DFT results

When LiBO2 (P21/c) is measured, the density is 2.18 g/cm³. Calculations on gamma-lithium metaborate with DFT (r2SCAN) yield a crystallographic density Dx of 2.90 g cm⁻³, an energy relative to competing phases of -25 meV atom⁻¹ and a cohesive energy (E_coh) of 5.92 eV/atom.

Calculations on ZrMnAs in P-62m, hexagonal with DFT (r2SCAN) yield a transport spin polarization of 0.0 %, a lowest plasma frequency ωp along any direction of 2.10 eV, a largest plasma energy ħω_p along any direction of 2.22 eV, a ρλ figure of merit of 27.9 10⁻¹⁶ Ω m², a resistivity × electron MFP, best axis of 27.5 10⁻¹⁶ Ω m² and a highest ρλ among the transport axes of 28.2 10⁻¹⁶ Ω m².

Calculations on Rb4ZnO3 in P63/mmc (gap: HSE06, wavelength: 589, thickness: 500) with r2SCAN with independent particles and HSE06's gap, at long wavelengths yield a static refractive index in the independent-particle approximation of 1.70 and a zero-frequency birefringence at the independent-particle level of 0.077.

With r2SCAN+rVV10, we obtain for Tl4I3Br in Im-3m a formation energy per atom of -0.8 eV/atom.